Calculated properties

When a 2D slab of GeBiTe3 [P-31m] (4L) is calculated with PET-MAD-S 1.6+D3(BJ) (machine-learned potential), the cleavage energy is 0.30 J/m².